Calculated properties

| Formula | Case | Theory | Remark | E_B(I 3d5/2) (E_F = 0, calibrated to one experimental line) [eV] |
|---|---|---|---|---|
| (111) face of TiN with NH filling all positions of the missing next nitrogen layer | I atom (no bond to the surface; accepting 3 H bonds from N; one of 2 alike) of reacted SiH2I2 (split into SiH2 (on N) and 2 × I (with no bond to the surface)), coverage 1.08 per nm² | PBEsol ΔSCF on r2SCAN+rVV10 geometries | its lab check passed, but had no case like this; an idealized termination; other products may be lower; a charge-transfer final state, so the main line may lie higher | 617.90 |